Computed values

clean (111) surface of iridium, surface Ir atom (bonded to 9 Ir, and to Si of the adsorbate; 0.1 Å above the adsorbate-free surface's top heavy atom) beside reacted SiH2(NHtBu)2 (split into C8H20N2Si (on Ir) and 2 × H (on Ir)), coverage = 0.63/nm2 | RPBE ΔSCF on r2SCAN+rVV10 geometries (remark: its lab check passed, but had no case like this; other products may be lower) | core-level Ir 4f7/2 binding energy (from the Fermi level, calibrated to one measured line) 60.43 eV | core-level Ir 4f7/2 binding-energy shift (relative to the substrate's own line) -0.38 eV